Simulation summary

orthorhombic FeScTaO5 (space group Cmc2_1, orthorhombic) | r2SCAN+U | volume: 13 Å³/atom
orthorhombic La3RuIn (space group Pnma, orthorhombic) | r²SCAN | volume: 32 Å³/atom
monoclinic Bi2CuInO6 (space group P2_1/c, monoclinic) | r2SCAN+rVV10 | formation energy: -1.3 eV/atom
tetragonal Rb4SiO4 (space group I-4, tetragonal) | r²SCAN | density: 3.84 g/cm³ | cohesive energy: 4.19 eV/atom
Zr3O (space group P6/mmm), (20-21) surface | GGA-PBEsol | work function: 3.4 eV
tetragonal VAs2O4 (space group P4_2/mbc, tetragonal) | r²SCAN | calculated band gap: 0.6 eV
PtN2O7 (space group Pc) | r2SCAN+rVV10 | magnetic moment: 0.0 μB/atom
(112) orthorhombic Cr2P surface (space group Pnma, orthorhombic) | r²SCAN | work function: 4.2 eV